DFT results

compound  space group  theory  result
Sr2Mn(BO3)2  C2/m  r2SCAN+U  stiffness matrix element C46 9.7 GPa
TlMoBr₆  P1̄, No. 2  r2SCAN+U+rVV10  d_NN(Mo–Br) 2.59 angstrom; d_NN(Tl–Br) 2.79 angstrom
V₂RhPd  P4/mmm, No. 123  DFT (r2SCAN)  number of 3d electrons per vanadium atom in filled states 3.8; V 3d-band center vs. E_F (occupied states) -1.73 eV; number of 4d electrons per rhodium atom in filled states 8.3; Rh 4d-band center vs. E_F (occupied states) -3.04 eV; number of 4d electrons per palladium atom in filled states 9.1; Pd 4d-band center vs. E_F (occupied states) -4.08 eV
YRhC₂  Amm2, No. 38  DFT (r2SCAN)  ω_p 2.49 eV; square root of the mean-square Fermi velocity 4.14 ×10⁵ m/s; bulk resistivity × electron mean free path 34.2 ×10⁻¹⁶ Ω m²; lowest free-carrier plasma energy 2.17 eV; ω_p,max 3.02 eV; ρ × λ (best axis) 23.0 ×10⁻¹⁶ Ω m²
PrLuSe₃  Cmcm, No. 63  r2SCAN+rVV10  bulk modulus B 72 GPa
Sc3PdPt2  P4/mmm  DFT (r2SCAN)  ε″ (interband, 0.5 eV) 13; ε″ (interband, 0.75 eV) 8.7; ε″ (interband, 1 eV) 9.9; ε″ (interband, 1.25 eV) 9.6; ε″ (interband, 1.5 eV) 7.1; ε″ (interband, 2 eV) 5.8
Mn3RuS6  R-3  DFT (r2SCAN)  unsigned quadrupole coupling constant (QCC) of S 6.43 MHz; highest-frequency S NQR line 3.22 MHz
Sc₂W₄Ga₃C₃  C2/c, No. 15  DFT (r2SCAN)  number of 3d electrons per scandium atom in filled states 1.9; Sc 3d-band center vs. E_F (occupied states) -2.74 eV; number of 5d electrons per tungsten atom in filled states 4.9; W 5d-band center vs. E_F (occupied states) -3.80 eV; number of 4s electrons per gallium atom in filled states 1.1; Ga 4s-band center vs. E_F (occupied states) -7.30 eV
InTe₂  C2/m, No. 12  r2SCAN+rVV10  number of 5s electrons per indium atom in filled states 1.2; In 5s-band center vs. E_F (occupied states) -6.07 eV; number of 5p electrons per indium atom in filled states 1.8; number of 5s electrons per tellurium atom in filled states 1.8; Te 5s-band center vs. E_F (occupied states) -11.23 eV; number of 5p electrons per tellurium atom in filled states 4.2
PdZn₂In  P6₃/mmc, No. 194  DFT (r2SCAN)  bulk resistivity times mean free path along the axis where the product is largest 17.7 ×10⁻¹⁶ Ω m²
MgHf₁₂In₃  P4/mmm, No. 123  DFT (r2SCAN)  absorption cross section per particle volume (C_abs/V) for a small sphere immersed in water, 400 to 700 nm 16 μm²/μm³; absorption cross section per particle volume (C_abs/V) for a small sphere immersed in water, 700 to 1350 nm 4.1 μm²/μm³
green phase BaTm₂CuO₅  -  DFT (r2SCAN)  G 77.9 GPa; Young modulus 198 GPa; Poisson's ratio σ 0.27; ρ 8.69 g/cm^3; bulk modulus −V(∂P/∂V) 141 GPa; universal anisotropy 0.41
SrMg₆Zn₆  Immm, No. 71  DFT (r2SCAN)  ε″ (interband, 0.5 eV) 118; ε″ (interband, 0.75 eV) 76; ε″ (interband, 1 eV) 55; ε″ (interband, 1.25 eV) 44; ε″ (interband, 1.5 eV) 41; ε″ (interband, 2 eV) 19
YCuZn₂  Cmcm, No. 63  DFT (r2SCAN)  intensity reflection coefficient at 450 nm 59 %; intensity reflection coefficient at 550 nm 55 %; intensity reflection coefficient at 633 nm 57 %; intensity reflection coefficient at 650 nm 57 %
Co₄Ni₃Pt  Pmma, No. 51  DFT (r2SCAN)  saturation magnetisation μ_0M_s 1.33 T; degree of spin polarisation at the Fermi energy -59 %
Pt₂InSe₃  P3̄m1, No. 164  DFT (r2SCAN)  formation energy from the elements -0.52 eV atom⁻¹